First-principles data

PBE run on monoclinic Cs2F4I2Pd (#12), (100) surface plane, 13.3 Å thick film finished: electron affinity = 5.4 eV
PBE run on orthorhombic AsCa3Sb (#25), at a (001) biaxial strain of -1%, indices referred to the ordered structure's axes finished: lattice constant a = 4.745 Å, lattice constant b = 5.235 Å, lattice constant c = 7.285 Å
MACE-MPA-0 (machine-learned potential) run on rhombohedral GaInPSb (#160), Zn(Ga) center, site fraction 1/7 finished: substitution energy = 0.0 eV
PBE run on tetragonal HfO8Zr3 (#121), Va(Zr)[0] center (site 2 of 2), supercell size: 24 atoms finished: mean outward shift of the defect site's first shell of neighbours = 0.127 Å, largest shift of a host atom = 0.194 Å
LDA run on chalcopyrite BeSiAs2 (I-42d), neutral As vacancy, 32-atom cell, from the pure elements (remark: doubtful: it includes the strain energy of another functional's geometry) finished: formation energy = 3.3 eV
r²SCAN run on hexagonal GeSb2Te4 (R-3m), (10-11) surface, 11.2 Å film finished: density of states within about 0.2 eV of the Fermi level = 0.340 states/eV per atom
r²SCAN run on monoclinic GePbSi (#8) finished: density of states within about 0.4 eV of the Fermi level = 0.092 states/eV per atom
HSE06@PBE run on GaAl2B3N6 (Cm), neutral Ga-on-B antisite (site 1 of 3), 36-atom cell finished: theoretical widest gap near the Fermi level = 2.615 eV, theoretical gap between filled and empty levels = 2.615 eV
PBEsol run on hexagonal Al2CO (#187), Ti(Al) center (next to 3 C and 2 O), site fraction 1/16 finished: net spin moment of the cell = 0.926 μB, largest spin moment on one atom = 0.515 μB
r²SCAN run on orthorhombic PtRu2 (#71), Ru(Pt)[0] center, supercell size: 27 atoms finished: density of states within about 0.4 eV of the Fermi level = 0.877 states/eV per atom
PBEsol run on trigonal CNbTa (#156) finished: density of states within about 0.4 eV of the Fermi level = 0.374 states/eV per atom
PBE run on orthorhombic PtSi2Ti (#31), (100) surface plane, 6.1 Å thick film finished: mean distance to the nearest neighbour = 2.506 Å, distance between the film's outermost nuclei = 4.315 Å, shortest distance between two atoms = 2.435 Å